Computed values

We ran DFT-PBE on the (110) face of ordered Hf0.5Zr0.5N [P4/mmm, #123] (9.1 Å film) and found that its surface energy per unit area is 1.47 J m-2.

We ran rSCAN on the (11-20) surface of InGaAlP3 [P3m1] (7.9 Å film) (remark: doubtful: it includes the strain energy of another functional's geometry) and found that its surface energy per unit area is 0.81 J m-2.